We ran MACE-MPA-0 (machine-learned potential) on MgZn$_2$O$_3$ in Cm and found that its energy relative to the Cmc21 order with 33% unlike pairs is -2.355 meV/atom.